{"formula": "methylated amorphous SiO2 (a model of SiOCH), with 2.8 Si-CH3 and 1.4 OH per nm²", "case": "reaction hexyne → C6H10(CH3)* (in which the surface's Si-C bond parts, with what it took from the surface in brackets; hexyne = 3-hexyne), 1.45 nm² cell, gas at 10 Pa", "xc": "transition-state theory on r²SCAN+rVV10", "remark": "this method missed its lab check on sticking probabilities; one patch of a glass that a learned potential made; the slab may have a lower form; with estimated vibrations", "log10 of the net rate per site in s⁻¹, ignoring competing reactions (150 °C)": -34.4, "log10 of the net rate per site in s⁻¹, ignoring competing reactions (250 °C)": -28.0, "log10 of the net rate per site in s⁻¹, ignoring competing reactions (350 °C)": -23.7, "log10 of the net rate per site in s⁻¹, ignoring competing reactions (450 °C)": -20.5}
{"formula": "amorphous Si₃N₄ with surface densities of 4.3 NH₂ and 4.3 NH per nm²", "case": "reaction N-H* + TiCl4 → N-TiCl3* + HCl at a full inhibitor layer of acetic acid (bound by AcOH + NH2* → C2H3O2* + NH3; 4.3 per nm²), lateral cell area 1.16 nm², under 10 Pa of gas", "xc": "transition-state theory on r²SCAN+rVV10", "remark": "not checked against measurements; its edge-sharing tetrahedra may be unusually reactive; one patch of a glass that a learned potential made; the slab has a lower form; with estimated vibrations", "log10 of the net rate per site in s⁻¹, ignoring competing reactions (150 °C)": -3.0, "log10 of the net rate per site in s⁻¹, ignoring competing reactions (250 °C)": -2.4, "log10 of the net rate per site in s⁻¹, ignoring competing reactions (350 °C)": -2.0}